compound  space group  system  functional  remark  surface energy [J/m2]  expt.
LaVO3 (lanthanum vanadite)  Pnma  (2 1 1) slab  r²SCAN  perhaps lowered by a distortion  1.32  -
4H-gallium arsenide  -  (10-16) slab  r²SCAN  -  0.81  GaAs (F-43m): surface energy 0.87 J/m² ((110) face, fracture energy, fracture experiments)
MoAlGe (molybdenum aluminum germanide)  F222  (1 0 0) slab  r²SCAN  -  2.18  -
FeRuRhGe (iron ruthenium rhodium germanide)  F-43m  (1 1 1) slab  r²SCAN  -  2.10  -